First-principles data

Calculations on a (100)-oriented CuH2Ti2 surface [I4/mmm] (d_slab = 4.7 Å) with HSEsol yield a WF of 3.47 eV.